First-principles data

When an O atom (neighbours Zn at 1.86 Å (which has 2 O), Zn at 1.94 Å (4 O), In at 2.06 Å (5 O); 3.39 Å from the defect) at an O vacancy holding one H (charge -1; as H on metal; the missing O was bonded to 1 In and 3 Zn; nearest metals Zn at 1.7 Å, Zn at 1.9 Å, Zn at 2.0 Å, In at 2.4 Å and Zn at 3.6 Å) in amorphous mixed oxide of indium, gallium and zinc in the atomic proportions 1:1:4 is calculated with HSE06 ΔSCF on r2SCAN geometries (remark: not checked against measurements; a learned potential made the glass; it may ionize in a larger cell; metals trap two of the electrons, and in HSE06 such forms are almost never as stable as charge +1; includes a lasting rearrangement of the glass; without the cell's charged background, about 0.2 eV higher per unit of positive charge), the core-level O 1s binding-energy shift (relative to its element's mean in the defect-free film) is -0.89 eV.
When an O atom (bonded to 2 Si at 1.61 Å with an angle of 140°; 3.6 Å from the defect's centre; 3.0 Å into the amorphous SiO2 from the interface) at a Si dangling bond (backed by three Si, a centre of the Pb family) with added SH (charge 0; 0.3 Å into the amorphous SiO2 from the interface) in a stack of SiO<sub>2</sub>/Si(001) (model 3) is calculated with r2SCAN ΔSCF on HSE06 geometries (remark: atoms' shifts narrowly missed their lab check; one small model of the interface), the core-level O 1s binding-energy shift (relative to the same atom without the defect) is -0.18 eV.
We ran HSE06 ΔSCF on r2SCAN geometries on the Hf-O pair (Hf<sub>Al</sub>–O<sub>i</sub>) in sapphire (alumina) (charge -1, atom: O with 2 Al at 1.79 to 1.83 Å, 1 Hf at 1.99 Å and 2 O at 2.16 to 2.21 Å, 2.0 Å from the defect) (remark: such values missed their lab check) and found that its core-level O 1s binding-energy shift (relative to the perfect crystal) is -1.93 eV.
We ran r2SCAN ΔSCF on a hydroxyl's O at an O vacancy holding two H (charge +2) in amorphous ternary oxide containing indium and gallium in a mole ratio of 1 to 2 (remark: a learned potential made the glass; without the cell's charged background, about 0.2 eV higher per unit of positive charge; some sites aren't minima in HSE06; some sites include a lasting rearrangement of the glass) and found that its core-level O 1s binding-energy shift (relative to its element's mean in the defect-free film, mean over 8 sites) is 1.26 eV, its core-level O 1s binding-energy shift (relative to its element's mean in the defect-free film, lowest of 8 sites) is 0.69 eV and its core-level O 1s binding-energy shift (relative to its element's mean in the defect-free film, highest of 8 sites) is 1.94 eV.